DFT results

PBE0 gives TaNbO5 (space group Pmc21) (remark: doubtful: it includes the strain energy of another functional's geometry) a formation energy referenced to the Pbam phases of Ta2O5 and Nb2O5 of 1.260 meV atom⁻¹.